a-InGaZnO4 cooled at a rate of 270 × 10¹² K/s, In atom (neighbours O at 2.07, 2.10, 2.15 and 2.29 Å; nearest metal Zn at 3.16 Å; 2.15 Å from the defect) with the most spin in its sphere at an O vacancy (charge +1; the missing O was bonded to 2 In and 1 Zn; nearest metals Zn at 1.9 Å, In at 2.2 Å, In at 2.5 Å, Zn at 2.8 Å and Zn at 3.1 Å) by r2SCAN meta-GGA (remark: not checked against measurements; a learned potential made the glass; this method's Ga and In couplings were 30 to 70% too small in two measured radicals; the isotropic part lacks core polarization; this form is never the stable one in HSE06) -> ¹¹⁵In isotropic hyperfine coupling constant 2971 MHz, smallest-magnitude principal value of the ¹¹⁵In hyperfine tensor 2900 MHz, ¹¹⁵In hyperfine interaction along the principal axis of second-strongest coupling 2902 MHz, ¹¹⁵In HFCC (largest-magnitude principal component) 3109 MHz